crystal  space group  system  theory  result
BaY2O4  Pnma  -  r2SCAN meta-GGA  lattice thermal conductivity along the most conductive direction at room temperature (BTE, r2SCAN) 8.62 W/(m·K)
Sr2Sb2O7  Imma  -  r2SCAN meta-GGA  energy separation to the next conduction band at the CBM 3.27 eV; smallest separation ΔE_min to the next band for near-edge hole states 0.11 eV; smallest principal effective mass of holes 1.34 m_0; effective hole mass mh* along the direction of largest mass 6.40 m_0; energy separation between the VBM and the opposite-spin valence band edge 0.00 eV; splitting between the top two valence bands at the VBM 0.38 eV
InTi3Se6  P-3m1  -  r²SCAN+rVV10  ΔEf -1.18 eV/atom
Li2BaGeO4  I-42m  -  HSE06 hybrid DFT  theoretical band-gap energy 5.70 eV
FeVO4-II  -  (112) surface  r2SCAN meta-GGA  surface energy γ 0.61 J m⁻²
μ-Nb6Fe7  R-3m  (10-11) surface  r2SCAN meta-GGA  surface energy γ 2.66 J m⁻²
MoCr7  R-3m  -  r2SCAN meta-GGA  B0 118 GPa
LiBa3Zr5Ta3O21  Cmc21  (101) surface  r2SCAN meta-GGA  surface energy γ 1.14 J m⁻²
SrZnF4  I4_1/a  -  r2SCAN meta-GGA  magnetic moment 0.00 μ_B/atom
Mo2TeSe3  P3m1  (11-20) surface  r²SCAN+rVV10  surface energy γ 1.67 J m⁻²
filled skutterudite NaFe4Sb12  -  (111) surface  r2SCAN meta-GGA  surface energy γ 0.82 J m⁻²
Li2Cu3  I4/mmm  -  r²SCAN, from the optical spectrum  plasma frequency of the Drude term 7.48 eV
Cu2CdGeSe2S2  Pmn21  (010) surface  r2SCAN meta-GGA  ionization energy 5.15 eV
Sr3Ga2P4  C2/c  -  strained cells' stresses (r²SCAN+rVV10)  P-wave modulus (AMSET input) 100 GPa
Te2Se  P6_3mc  -  r2SCAN meta-GGA  theoretical Kane energy at the minimum direct band gap 1.90 eV
Bi3SbO7  Cmcm  -  r2SCAN meta-GGA  magnetic moment 0.00 μ_B/atom